First-principles data

Task: estimate the r²SCAN+D4 result for LiBi3O6 (R-3).
Answer: density 8.75 g/cm³ and energy above competing phases 80 meV/atom

Q: What does PBE give for Cr4CN3 (P-6m2)?
A: The density is 6.72 g/cm³, the energy above competing phases is -1 meV/atom, the cohesive energy is 5.44 eV/atom and the states at Fermi level is 0.72 per eV per atom.

Q: What does r²SCAN give for Np2Ni21B6 (Fm-3m)?
A: The density is 9.92 g/cm³, the cohesive energy is 5.23 eV/atom and the states at Fermi level is 0.779 per eV per atom.

Q: What does r²SCAN give for Li3Sc2Zr2S8 (P-3m1)?
A: The density is 3.20 g/cm³, the energy above competing phases is 10 meV/atom, the cohesive energy is 5.10 eV/atom and the states at Fermi level is 0.22 per eV per atom.

Q: What does r²SCAN+rVV10 give for RbCu2TaTe4 (Ama2)?
A: The density is 6.08 g/cm³ and the cohesive energy is 3.96 eV/atom.

Q: What does r²SCAN+rVV10 give for Tl2MnSe2 (C2/m)?
A: The density is 7.37 g/cm³, the energy above competing phases is 13 meV/atom and the cohesive energy is 3.33 eV/atom.

Task: estimate the r²SCAN result for MnPdGe (P-62m).
Answer: density 8.42 g/cm³, energy above competing phases -23 meV/atom, cohesive energy 4.14 eV/atom and states at Fermi level 0.41 per eV per atom

Task: estimate the r²SCAN+rVV10 result for SnIBr (Pnma).
Answer: density 5.27 g/cm³, energy above competing phases -12 meV/atom and cohesive energy 2.82 eV/atom

Measurements on MoS2 (P63/mmc) find a cohesive energy of 5.13 eV per atom (heats of formation). Measurements on MoS2 (hexagonal, P63/mmc) find a density of 4900 kg/m³ (natural molybdenite).
Q: What does r²SCAN+rVV10 give for MoS2 (R-3m)?
A: The density is 4.67 g/cm³, the energy above competing phases is 15 meV/atom and the cohesive energy is 5.03 eV/atom.

Q: What does r²SCAN give for Hf4Fe5Co2Ni (P2)?
A: The density is 11.41 g/cm³, the energy above competing phases is 52 meV/atom, the cohesive energy is 5.51 eV/atom and the states at Fermi level is 0.70 per eV per atom.

Q: What does r²SCAN+U give for FeThBr6 (C2/c)?
A: The density is 4.58 g/cm³ and the energy above competing phases is 29 meV/atom.

Task: estimate the PBE result for RbZnVO4 (P63).
Answer: density 3.48 g/cm³ and cohesive energy 4.95 eV/atom